Simulation summary

hexagonal In2NP (P-6m2)
functional: rev-vdW-DF2
crystal density: 4.588 g/cm^3
mean NN distance: 2.302 angstrom
cell parameter a: 3.988 angstrom
c: 7.218 angstrom
mean bond length between the In site and its 3 nearest neighbours: 2.302 angstrom